First-principles data

We ran GFN1-xTB (tight binding) on CGe6Si5 (P3m1) (+0.75% uniaxial strain along [0001]) and found that its elastic strain energy is 0.491 meV per atom and its uniaxial stress (tension positive) is 0.967 GPa.